First-principles data

[r²SCAN molecular dynamics] ordered In0.5Ga0.5As, In primary knock-on atom (PKA), CuAu-ordered zinc blende structure, bonded to 4 As, 144-atom cell at 0 K, kicked about 3° off [111], 2° from pointing at a bonded neighbour, on a line that passes 0.1 Å from the As atom 2.6 Å ahead, one trajectory after a recoil of 10.9 eV: minimum Ga–In distance reached in the cell = 2.45 Å, minimum In–In pair separation r_min attained in the simulation box = 2.76 Å